S₅SeSn₆ (space group No. 38) by HSE06@PBE → computed Eg (direct) 0.535 eV
Ge₂S₃Sn (space group No. 123) by DFT (LDA) (remark: without LO-TO splitting) → top zone-centre optical mode 251 cm^-1
potassium bromide (K₂Br₃) (space group No. 167), pressure: 4 GPa by DFT (PBEsol) → ΔV/V -20.27 %
ordered ZnS₀.₆Se₀.₄ (space group No. 160) by DFT (PBEsol) → average volume per atom 20.5 Å^3/atom
B₃N₄Sc (space group No. 44) by DFT (LDA) (remark: doubtful: it includes the strain energy of another functional's geometry) → E_f -0.92 eV atom⁻¹
ordered Sn₀.₅Si₀.₅SSe (space group No. 10) by PBE+D3(BJ) → avg. NN distance at the Si site (6 neighbors) 2.449 Å
Bi3FeO6 (space group P31c) by PBE+U → average volume per atom 15.9 Å^3/atom
MoWO5 (space group Amm2) by PET-OMAD-S (machine-learned potential) → B0 228 GPa